DFT results

Within PBEsol, WMo2 intermetallic (#69) is found to have a heat of formation of 0.00 eV per atom.
Within PBE, Ti4Al2CN (#164) (remark: doubtful: it includes the strain energy of another functional's geometry) is found to have a heat of formation of -0.96 eV per atom.
MgHgTe2 (R3m) was studied in LDA, where its heat of formation equals -0.49 eV per atom.
Within r²SCAN, niobium hafnium oxide (Nb3HfO8) (#71) is found to have a heat of formation of -2.99 eV per atom.